When substitutional As on the Si site complexed with substitutional P on the Si site in alpha-quartz silica (charge +1, spin 1/2, about C1 symmetry, nucleus: O with 1 Si at 1.65 Å and 1 As at 1.72 Å, 1.72 Å from the atom with the most spin) is calculated with PBEsol on HSE06 geometries (remark: this charge is never the stable one), the isotropic ¹⁷O hyperfine coupling a is -50.9 MHz, the axial ¹⁷O hyperfine coupling b (A∥ = a + 2b) is -9.42 MHz, the quadrupole coupling eQVzz/h of ¹⁷O is -7.78 MHz and the net spin on the atom (in its Voronoi cell) is 0.053 electrons.
When substitutional Sn on the Hf site complexed with an O monovacancy in monoclinic hafnia (charge +1, spin 1/2, on the O site with 3 Hf at a mean 2.08 Å, about C1 symmetry, nucleus: O with 3 Hf at 2.06 to 2.09 Å, 3.54 Å from the atom with the most spin) is calculated with DD-PBE0 on HSE06 geometries (remark: this charge is never the stable one), the isotropic ¹⁷O hyperfine coupling a is -7.29 MHz, the axial ¹⁷O hyperfine coupling b (A∥ = a + 2b) is -2.17 MHz and the net spin on the atom (in its Voronoi cell) is 0.029 electrons.
When interstitial O next to interstitial O in α-Al2O3 (R-3c) (charge +2, spin 1, about C1 symmetry, nucleus: O with 1 O at 1.38 Å and 2 Al at 1.84 to 1.85 Å, part of the defect, 2.07 Å from the atom with the most spin) is calculated with PBEsol on HSE06 geometries, the isotropic ¹⁷O hyperfine coupling a is -29.4 MHz, the axial ¹⁷O hyperfine coupling b (A∥ = a + 2b) is -21.2 MHz, the quadrupole coupling eQVzz/h of ¹⁷O is -15.2 MHz and the net spin on the atom (in its Voronoi cell) is 0.246 electrons.
We ran r2SCAN on HSE06 geometries on substitutional N on the O site complexed with Zn on the Ga site in monoclinic IGZO (InGaZnO4) (P2/m) (Ga and Zn ordered in rows, charge +3, spin 1/2, on the O site with 1 Ga and 3 In at a mean 2.15 Å, about C1 symmetry, nucleus: O with 1 N at 1.35 Å and 3 Zn at 2.07 to 2.19 Å, 1.35 Å from the atom with the most spin) (remark: in a test radical the isotropic part was over 25% off the all-electron value) and found that its isotropic ¹⁷O hyperfine coupling a is -22.1 MHz and its axial ¹⁷O hyperfine coupling b (A∥ = a + 2b) is -22.6 MHz.
When O on the N site complexed with an interstitial H atom in sinoite (disilicon dinitride oxide) (charge +1, spin 1/2, about C1 symmetry, nucleus: O with 3 Si at 1.77 to 1.80 Å, part of the defect, 2.9 Å from the atom with the most spin) is calculated with PBEsol on HSE06 geometries (remark: this charge is never the stable one), the isotropic ¹⁷O hyperfine coupling a is -0.38 MHz, the axial ¹⁷O hyperfine coupling b (A∥ = a + 2b) is -0.71 MHz, the quadrupole coupling eQVzz/h of ¹⁷O is 6.25 MHz and the net spin on the atom (in its Voronoi cell) is 0.004 electrons.
We ran PBEsol on HSE06 geometries on substitutional Mg on the Zr site in monoclinic zirconium dioxide (P21/c) (charge -1, spin 1/2, about C1 symmetry, nucleus: O with 2 Zr at 1.97 to 2.09 Å and 1 Mg at 2.02 Å, 2.81 Å from the atom with the most spin) (remark: this charge is never the stable one) and found that its isotropic ¹⁷O hyperfine coupling a is -3.64 MHz, its axial ¹⁷O hyperfine coupling b (A∥ = a + 2b) is -6.78 MHz, its quadrupole coupling eQVzz/h of ¹⁷O is 1.06 MHz and its net spin on the atom (in its Voronoi cell) is 0.043 electrons.